Formula & System & Functional & Remark & ε$_⊥$(0) relative to c at fixed strain & κ$_{33}$ (static, fixed strain) \\
\hline
wurtzite-type GaN doped with magnesium on 4.17% of the cation sites and oxygen on 4.17% of the anion sites & 0 GPa, Ga$_{46}$Mg$_2$N$_{46}$O$_2$ quasirandom supercell, single configuration & DFT-PBEsol & not checked against measurements & 10.06 & 11.26 \\